When CaBa2B2O6 (R-3m) is calculated with AM05, the hole mass (harmonic mean over directions) is 1.520 m_e.